## hydroxylated (001) face of monoclinic-phase HfO<sub>2</sub> bearing 7.6 bridging OH groups per square nanometer, surface Hf atom (bonded to 6 O, and to O of the adsorbate; 1.0 Å below the adsorbate-free surface's top heavy atom) beside reacted acetylacetone (enol) (split into C5H7O2 (on Hf) and H (on O)), coverage 0.95 per nm²
r²SCAN ΔSCF on r²SCAN+rVV10 geometries results
remark: its lab check passed, but had no case like this; other products may be lower; less sure for a transition metal in a compound
core-level Hf 4f7/2 binding-energy shift (relative to the substrate's own line): 0.32 eV
initial-state part of the Hf 4f7/2 shift (relative to the substrate's own line): 0.20 eV
final-state (screening) part of the Hf 4f7/2 shift (relative to the substrate's own line): 0.12 eV